First-principles data

Hf2IrMn3 (R-3m), (11-20) in-plane biaxial strain of -3% by SevenNet-0 (machine-learned potential) (remark: not the ground state; doubtful: it relaxed to a cell whose proportions differ from the given one's by over 8%) => lowest optical phonon at the zone centre (negative if imaginary) 74.92 cm⁻¹
AuRuZn2 (P4/mmm) by HSE06 => lowest optical phonon at the zone centre (negative if imaginary) 103.9 cm⁻¹
CH5NO2 (Pc), at 1 GPa by PET-MAD-S 1.6+D3(BJ) (machine-learned potential) => lowest optical phonon at the zone centre (negative if imaginary) 52.68 cm⁻¹
BiNbO4 (Pbcn), using the BiVO4 cell parameters by PBEsol => lowest optical phonon at the zone centre (negative if imaginary) -47.27 cm⁻¹, mean electronic relative permittivity 6.502, long-wavelength refractive index (mean over directions) 2.550